Computed values

[HSE06] tetragonal SnSi2 (I4_1/amd): calculated minimum direct energy gap = 0.616 eV
[r²SCAN] Bi2Te3-type In2Te3 (R-3m), -2.4% uniaxial strain along [0001]: calculated bandgap energy = 0.00 eV [experimental value: unstrained In2Te3 (F-43m): band gap 1.0 eV (298 K)]
[HSE06] Hf3Nb5Ru4 (I4/mmm), -1% uniaxial strain along [001]: V/N = 17.1 Å³/atom
[GGA-PBEsol] triclinic GeB2ZrS3O3 (P1): polycrystalline transverse sound velocity = 2.303 km/s, θ_D from elastic constants = 297.8 K